Simulation summary

pristine (10-10)-oriented slab of wurtzite-phase ZnO, C atom (in C2H3O2; bonded to 2 O and C) of reacted acetic acid (split into C2H3O2 (on Zn) and H (on O)), coverage 0.75 × 10¹⁴ cm⁻² by PBEsol ΔSCF on r²SCAN+rVV10 geometries (remark: other products may be lower; less sure, as electrons probably drifted into a level that the hole pulls down) → C 1s core-level binding energy (CLBE, from the surface's pre-adsorption vacuum level, aligned to one measured peak) 293.45 eV
hydroxylated monoclinic HfO2(001), with 7.6 bridging OH per nm², C atom (bonded to 3 H and C; 2.5 Å above the adsorbate-free surface's top heavy atom) of intact adsorbed acetylacetone (enol), coverage 0.95 per nm² by PBEsol ΔSCF on r²SCAN+rVV10 geometries (remark: its lab check passed, but had no case like this; at best metastable, as a reacted form is lower) → C 1s core-level binding energy (CLBE, from the surface's pre-adsorption vacuum level, aligned to one measured peak) 290.04 eV
distorted cubic TaN(100) without adsorbates, C atom (bonded to 3 H and N; one of 3 alike) of intact adsorbed NMe3, coverage 0.65 × 10¹⁴ cm⁻² by r²SCAN ΔSCF on r²SCAN+rVV10 geometries (remark: its lab check passed, but had no case like this; the thin slab distorts; the surface is metastable, as it has a lower form; the slab is probably too thin, so it may be 0.4 eV off; the hole is probably overscreened in this small cell) → C 1s binding energy (referenced to the Fermi level, calibrated to one measured line) 286.86 eV
NH$_2$/NH-terminated β-Si$_3$N$_4$(0001) with 6.0 NH$_2$ nm⁻² and 6.0 NH nm⁻², C atom (in a molecule with no bond to the surface; bonded to 2 H and 2 C) of intact adsorbed EtCOOH, coverage 0.67 × 10¹⁴ cm⁻² by HSE06 ΔSCF on r²SCAN+rVV10 geometries (remark: its lab check passed, but had no case like this) → C 1s core-level binding energy (CLBE, from the surface's pre-adsorption vacuum level, aligned to one measured peak) 289.62 eV
hydroxylated α-cristobalite SiO$_2$(101) (single silanols, 4.9 OH/nm²), C atom (bonded to 3 C and Ga; one of 3 alike) of intact adsorbed Ga(tBu)3, coverage 0.61 × 10¹⁴ cm⁻² by PBEsol ΔSCF on r²SCAN+rVV10 geometries (remark: its lab check passed, but had no case like this) → C 1s core-level binding energy (CLBE, from the surface's pre-adsorption vacuum level, aligned to one measured peak) 288.99 eV
pristine molybdenum (110) substrate, C atom (bonded to 3 H and O; one of 4 alike) of intact adsorbed Ti(OMe)4, coverage 0.89 × 10¹⁴ cm⁻² by PBEsol ΔSCF on r²SCAN+rVV10 geometries (remark: its lab check passed, but had no case like this) → C 1s binding energy (referenced to the Fermi level, calibrated to one measured line) 286.13 eV
clean Ge(100)-p(2×2) surface with asymmetric dimers, C atom (bonded to H, 2 C and Co; one of 5 alike) of intact adsorbed CoCp(CO)2, coverage 0.78 × 10¹⁴ cm⁻² by PBEsol ΔSCF on r²SCAN+rVV10 geometries (remark: its lab check passed, but had no case like this; less sure, as electrons probably drifted into a level that the hole pulls down) → C 1s core-level binding energy (CLBE, from the surface's pre-adsorption vacuum level, aligned to one measured peak) 290.42 eV
AlN(10-10), with one F on each top Al and one H on each top N, C atom (bonded to 3 H and N; one of 8 alike) of intact adsorbed Hf(NMe2)4, coverage 1.08 × 10¹⁴ cm⁻² by PBEsol ΔSCF on r²SCAN+rVV10 geometries (remark: its lab check passed, but had no case like this) → C 1s core-level binding energy (CLBE, from the surface's pre-adsorption vacuum level, aligned to one measured peak) 291.32 eV
monoclinic ZrO$_2$(-111) hydroxylated to 4.5 bridged OH groups/nm², C atom (bonded to 3 H and C; one of 4 alike) of intact adsorbed Si(OEt)4, coverage 0.75 × 10¹⁴ cm⁻² by r²SCAN ΔSCF on r²SCAN+rVV10 geometries (remark: its lab check passed, but had no case like this; a bond of the surface opens) → C 1s core-level binding energy (CLBE, from the surface's pre-adsorption vacuum level, aligned to one measured peak) 289.97 eV
Si0.5Ge0.5(100), with OH on each dimer's Si and H on its Ge, on alternate sides of the row, C atom (in C5H2F6O2; bonded to O and 2 C, and to Ge of the surface) of reacted hexafluoroacetylacetone (enol) (inserted into a surface Ge-Si bond), coverage 0.82 per nm² by r²SCAN ΔSCF on r²SCAN+rVV10 geometries (remark: its lab check passed, but had no case like this; one random arrangement of the alloy; other products may be lower) → C 1s core-level binding energy (CLBE, from the surface's pre-adsorption vacuum level, aligned to one measured peak) 291.16 eV
clean MgO(100), C atom (bonded to 2 H, N and C; one of 4 alike) of intact adsorbed SiH2(NEt2)2, coverage 0.57 × 10¹⁴ cm⁻² by r²SCAN ΔSCF on r²SCAN+rVV10 geometries (remark: its lab check passed, but had no case like this) → C 1s core-level binding energy (CLBE, from the surface's pre-adsorption vacuum level, aligned to one measured peak) 289.94 eV
hydroxylated α-Al$_2$O$_3$(0001) termination with 15.3 μ-OH/nm², C atom (in a molecule with no bond to the surface; bonded to 3 H and Si; one of 3 alike) of intact adsorbed SiMe3(NEt2), coverage 0.73 × 10¹⁴ cm⁻² by r²SCAN ΔSCF on r²SCAN+rVV10 geometries (remark: its lab check passed, but had no case like this) → C 1s core-level binding energy (CLBE, from the surface's pre-adsorption vacuum level, aligned to one measured peak) 288.98 eV
amorphous InGaZnO4 with 6.9 OH per nm², C atom (in C2H7GaNO; bonded to 3 H and N; one of 2 alike) of the adsorbed product of the step O-Ga(NMe2)2* + H2O → O-Ga(NMe2)(OH)* + HNMe2 (earlier: Ga(NMe2)3 monomer binds at O-H and loses NMe2 as HNMe2), coverage 0.86 per nm² by PBEsol ΔSCF on r²SCAN+rVV10 geometries (remark: its lab check passed, but had no case like this; one small patch, and a learned potential made the glass; the surface is metastable, as it has a lower form; the product may have lower forms) → C 1s core-level binding energy (CLBE, from the surface's pre-adsorption vacuum level, aligned to one measured peak) 290.81 eV
Ru(0001)-(2×2) with 0.25 ML of O in hcp sites, C atom (bonded to 3 H and C; 5.1 Å above the adsorbate-free surface's top heavy atom; one of 3 alike) of intact adsorbed Mo(NtBu)2(NMe2)2, coverage 0.57 × 10¹⁴ cm⁻² by r²SCAN ΔSCF on r²SCAN+rVV10 geometries (remark: its lab check passed, but had no case like this; the hole is probably overscreened in this small cell; a charge-transfer final state, so the main line may lie higher) → C 1s binding energy (referenced to the Fermi level, calibrated to one measured line) 285.28 eV
clean RuAl(110), C atom (bonded to O and Co, and to 2 Ru and Al of the surface; one of 2 alike) of intact adsorbed dicobalt hexacarbonyl tert-butylacetylene, coverage 1.00 × 10¹⁴ cm⁻² by r²SCAN ΔSCF on r²SCAN+rVV10 geometries (remark: its lab check passed, but had no case like this; partly dissociated, with a bond stretched by over 18%; at best metastable, as a reacted form is lower) → C 1s binding energy (referenced to the Fermi level, calibrated to one measured line) 285.35 eV
Si(100)-(2×1) with the dangling bond of every dimer atom saturated by one H, C atom (in C5H7CuO2; bonded to 3 H and C; one of 2 alike) of the adsorbed product of the step Si-H* + Cu(acac)2 → Si-Cu(acac)* + Hacac, coverage 0.85 × 10¹⁴ cm⁻² by PBEsol ΔSCF on r²SCAN+rVV10 geometries (remark: its lab check passed, but had no case like this; the product may have lower forms) → C 1s core-level binding energy (CLBE, from the surface's pre-adsorption vacuum level, aligned to one measured peak) 289.65 eV
Pt(111), with a quarter layer of O in fcc hollows (2×2), C atom (in C8H10O2Ru; bonded to 3 C and Ru; one of 2 alike) of the adsorbed product of the step Ru(dmbd)(CO)3 → Ru(dmbd)(CO)2* + CO* (dmbd = 2,3-dimethylbutadiene), coverage 0.94 per nm² by PBEsol ΔSCF on r²SCAN+rVV10 geometries (remark: its lab check passed, but had no case like this; the program warned about the relaxation's electronic state; the product may have lower forms) → C 1s binding energy (referenced to the Fermi level, calibrated to one measured line) 284.81 eV
clean TiN(100), C atom (bonded to 3 H and Al; one of 2 alike) of intact adsorbed AlHMe2, coverage 0.86 × 10¹⁴ cm⁻² by PBEsol ΔSCF on r²SCAN+rVV10 geometries (remark: its lab check passed, but had no case like this; the hole is probably overscreened in this small cell) → C 1s binding energy (referenced to the Fermi level, calibrated to one measured line) 284.56 eV
bare hexagonal La2O3(0001), C atom (bonded to 3 H and Si; one of 3 alike) of intact adsorbed SiMe3Cl, coverage 0.83 per nm² by HSE06 ΔSCF on r²SCAN+rVV10 geometries (remark: its lab check passed, but had no case like this; at best metastable, as a reacted form is lower; a little less sure, as it converged slowly) → C 1s core-level binding energy (CLBE, from the surface's pre-adsorption vacuum level, aligned to one measured peak) 289.41 eV
pristine aluminum (111) substrate, C atom (bonded to 2 F and C, and to Al of the surface; one of 2 alike) of intact adsorbed hexafluorobutadiene, coverage 0.91 × 10¹⁴ cm⁻² by PBEsol ΔSCF on r²SCAN+rVV10 geometries (remark: its lab check passed, but had no case like this; at best metastable, as a reacted form is lower) → C 1s binding energy (referenced to the Fermi level, calibrated to one measured line) 287.75 eV
bare C54-TiSi2(001), C atom (in C6H18HfN3; bonded to 3 H and N; C-N 1.45 Å) of reacted HfCp(NMe2)3 (split into C6H18HfN3 (on Si and Ti) and C5H5 (on Ti)), coverage 0.64 per nm² by r²SCAN ΔSCF on r²SCAN+rVV10 geometries (remark: its lab check passed, but had no case like this; the thin slab distorts; the surface is metastable, as it has a lower form; other products may be lower; the hole is probably overscreened in this small cell; a charge-transfer final state, so the main line may lie higher) → C 1s binding energy (referenced to the Fermi level, calibrated to one measured line) 286.38 eV
pristine tungsten (110) substrate, C atom (bonded to H, O and C, and to 2 W of the surface) of intact adsorbed benzaldehyde, coverage 0.88 × 10¹⁴ cm⁻² by RPBE ΔSCF on r²SCAN+rVV10 geometries (remark: its lab check passed, but had no case like this) → C 1s binding energy (referenced to the Fermi level, calibrated to one measured line) 285.81 eV
bixbyite (Ia-3) In$_2$O$_3$ with a hydroxylated (111) face carrying bridging OH at an areal density of 3.4 nm⁻², C atom (in C9H17N2Zr; bonded to 3 H and N; 0.9 Å above the adsorbate-free surface's top heavy atom) of the adsorbed product of the step O-H* + ZrCp(NMe2)3 → O-Zr(C5H5)(NMe2)2* + HNMe2, coverage 0.56 × 10¹⁴ cm⁻² by r²SCAN ΔSCF on r²SCAN+rVV10 geometries (remark: its lab check passed, but had no case like this; the product may have lower forms) → C 1s core-level binding energy (CLBE, from the surface's pre-adsorption vacuum level, aligned to one measured peak) 290.35 eV
bare Pd(111), C atom (bonded to 3 F and C; one of 2 alike) of intact adsorbed hexafluoroacetylacetone (enol), coverage 0.95 per nm² by RPBE ΔSCF on r²SCAN+rVV10 geometries (remark: its lab check passed, but had no case like this) → C 1s binding energy (referenced to the Fermi level, calibrated to one measured line) 290.92 eV